formula	space group	case	method	ionization potential [eV]	measured
cadmium zinc fluoride CdZn₂F₆	Pbcn	(311)-oriented surface	r2SCAN meta-GGA	8.24	-
silver copper indium telluride AgCuIn₂Te₄	I4̄2m	(102)-oriented surface	r2SCAN+rVV10	5.04	-
BiRuS	P21/c	(010) surface	r2SCAN meta-GGA	4.52	-
cesium strontium fluoride Cs₂SrF₄	Pbam	(110)-oriented surface	r2SCAN+rVV10	5.84	-
nickel scandium oxide Ni₆Sc₂O₉	P3̄1m	(21̄1̄2)-oriented surface	r2SCAN+U	5.16	-
gold gallium oxide AuGaO₂	R3̄m	(011̄2)-oriented surface	r2SCAN meta-GGA	4.93	-
B8 BaO (112̄4) surface	-	-	r2SCAN meta-GGA	3.11	BaO (Fm-3m): ionisation energy = 5 eV (photoemission threshold)
thallium aluminum arsenide TlAlAs₂	I4̄2d	(101)-oriented surface	r2SCAN meta-GGA	4.89	-
Cd15PdTe15	Pc	(010) surface	r2SCAN meta-GGA	5.12	-
AlBe₂SbTe₂ (100) surface	Imm2	-	r2SCAN+rVV10	4.88	-
NbS2	I4/mcm	(001) surface	r2SCAN meta-GGA	6.18	-
calcium tin sulfide CaSnS₂	R3̄m	(0001)-oriented surface	r2SCAN+rVV10	4.58	-
AuTaO2F2	Cmmm	(010) surface	r2SCAN meta-GGA	6.77	-
stannite CdAg₂GeSe₄ (001) surface	I4̄2m	-	r2SCAN meta-GGA	5.24	-
beryllium aluminum carbide BeAl₂C₂	P4̄m2	(100)-oriented surface	r2SCAN meta-GGA	4.55	-
SiO2	R-3c	(01-12) surface	r2SCAN meta-GGA	7.38	SiO2 (amorphous): ionisation energy = 9.4 eV
Ba₂As₇Br (001) surface	P2₁/m	-	r2SCAN meta-GGA	4.21	-
potassium aluminum selenide KAlSe₂	I4/mcm	(110)-oriented surface	r2SCAN meta-GGA	3.62	-
thorium tantalum nitride ThTaN₃	Pnma	(100)-oriented surface	r2SCAN meta-GGA	4.86	-
TlHfO₅As (210) surface	Pna2₁	-	r2SCAN meta-GGA	6.24	-
In₂Pb₃Te₃I₂ (010) surface	Cmcm	-	r2SCAN meta-GGA	4.01	-
K2NiF4-type Ca₂GeO₄ (001) surface	-	-	r2SCAN meta-GGA	4.67	-
InBaAsTe (001) surface	P2₁/c	-	r2SCAN+rVV10	5.27	-
zinc hafnium titanium oxide ZnHfTiO₅	Pmma	(011)-oriented surface	r2SCAN meta-GGA	7.13	-